Computed values

DFT (PBEsol) predicts that the (100) surface plane of RbCaCl3 [I4/mcm] (14.7 Å film) has a γ_surf of 0.26 J/m2.
HSE06+D3(BJ) gives a 2D form of NbV3Te8 [R-3m] (2 layers) a calculated band gap of 0.00 eV.
hybrid DFT (HSE06) gives a neutral C self-interstitial (C_i) in Ge5C [P-3m1] (36-atom cell) (remark: doubtful) a net spin magnetisation per cell of 0.000 μ_B.
DFT (r2SCAN) predicts that MgTiAu4 [Cmmm] has a volume per atom of 17.0 Å^3/atom.
SevenNet-0 (machine-learned potential) predicts that the (110) surface plane of ZrTiMoPd [F-43m] (9.1 Å film) has a γ_surf of 1.66 J/m2.
r2SCAN+rVV10 gives the (11-20) surface plane of Pd2Ni2AgIn5 [P3m1] (4.4 Å film) an electronic density of states near the Fermi level (within about 0.2 eV) of 0.577 states/eV per atom.
TASK gives the (001) surface plane of NiHfAs2 [Pnma] (13.0 Å film) an electronic density of states near the Fermi level (within about 0.2 eV) of 0.505 states/eV per atom.
DFT (PBEsol) predicts that C on the N site (C_N) (next to 5 Ta) in Ta5MoN6 [P31m] (1 in 18) has a substitution energy E_sub of 1.18 eV.
hybrid DFT (HSE06) predicts that Y on the Bi site (Y_Bi) in rhombohedral BiAlO3 [R3c] (25% Y) has a lattice parameter a of 5.327 Å, a c of 13.15 Å, an average distance from the dopant site to its 6 nearest neighbors of 2.336 Å and a change in average atomic volume of -3.122 %.
hybrid DFT (HSE06) predicts that Ge on the Sn site (Ge_Sn) (next to 3 Se and 3 Te) in Pb5Sn2Se2Te5 [Cm] (1 in 6) (remark: doubtful: the cells may differ in a second way, such as a distortion that only some of them made, so their differences needn't come from the stated change) has a calculated largest spacing between adjacent energy levels near the Fermi level of 0.897 eV and a calculated HOMO-LUMO energy gap ΔE_HL of 0.897 eV.
PET-OMAD-S (machine-learned potential) predicts that Zr4Ru [I4/m] (remark: without LO-TO splitting) has a maximum zone-center phonon frequency (no LO-TO splitting) of 207 cm-1.
hybrid DFT (HSE06) predicts that the (110) surface plane of CoNi5Cu4 [P4/mmm] (7.0 Å film) (remark: doubtful: the cells may be in different spin or electronic states, so their differences needn't come from the stated change) has an electronic density of states near the Fermi level (within about 0.2 eV) of 0.175 states/eV per atom, a DOS spin polarization near E_F of 37.66 % and a largest local spin magnetic moment μ_spin of 1.902 μ_B.
DFT (PBEsol) predicts that Ba3ZnHgP4 [Cm] has a transverse sound velocity v_t of the polycrystalline aggregate of 2.281 km s⁻¹ and a Debye temperature (elastic) of 255.2 K.
DFT (PBEsol) gives a neutral vacancy on the Al sublattice (V_Al) (4-fold site) in LaAl3Si [I4mm] (25-atom cell, from the pure elements) a formation energy E_f of 0.67 eV.
hybrid DFT (HSE06) predicts that the (010) surface plane of ordered Hf0.5Ti0.5Ni [P2_1/m] (9.9 Å film) (remark: doubtful: it includes the strain energy of another functional's geometry) has a γ_surf of 2.23 J/m2.
DFT-LDA predicts that PbCdI4 [C2/m] (remark: doubtful: it includes the strain energy of another functional's geometry) has a ΔE_f of -0.89 eV per atom.